Calculations on substitutional aluminum on the boron site complexed with substitutional aluminum on the boron site in h-boron nitride with DFT-HSE06 (remark: Al_B–Al_B(0) has rearranged away from the named sites; Al_B–Al_B(-1) has rearranged away from the named sites) yield an ε(−/0) − E_v of 4.44 eV and an E_c − ε(−/0) of 1.11 eV.